Simulation summary

When an ordered monolayer of the phosphonic acid C4H11O3P (R-PO(OH)2 → RPO3* + H2, R = butyl) on pristine (110) facet of W (molecules packed at 4.72 per nm², 1 to a cell) is calculated with rev-vdW-DF2, the number of gauche defects in the tails is 0 per cell, the average number of molecule–surface bonds is 3 per molecule and the mean bond length between adsorbate O and surface W is 2.05 Å.
When an ordered monolayer of the thiol C12H23F3S (R-SH → RS* + ½ H2, R = 12,12,12-trifluorododecyl) on bare Cu(111) (3.04 molecules per nm², 1 per cell) is calculated with rev-vdW-DF2 (remark: without the metal adatoms that real thiolates bind), the number of gauche defects in the tails is 0 per cell, the average number of molecule–surface bonds is 3 per molecule and the mean bond length between adsorbate S and surface Cu is 2.48 Å.
We ran rev-vdW-DF2 on an ordered monolayer of the thiol C11H24S (R-SH → RS* + ½ H2, R = undecyl) on uncoated TiN(100) substrate (molecules packed at 4.48 per nm², 2 to a cell) and found that its number of gauche defects in the tails is 0 per cell, its average number of molecule–surface bonds is 2 per molecule and its mean bond length between adsorbate S and surface Ti is 2.62 Å.
We ran rev-vdW-DF2 on an ordered monolayer of the thiol C6H5F9S (R-SH → RS* + H*, R = 1H,1H,2H,2H-perfluorohexyl, H* on a surface anion) on bare m-WO3(001) surface (molecules packed at 1.84 per nm², 1 to a cell) (remark: protons moved, so the layer isn't quite the equation's product) and found that its number of gauche defects in the tails is 0 per cell, its average number of molecule–surface bonds is 1 per molecule and its S_ads–W_surf bond distance is 2.84 Å.